DFT results

rhombohedral In2CF2 [R-3m]; SevenNet-l3i5+D3(BJ) (machine-learned potential); formation enthalpy -0.9 eV/atom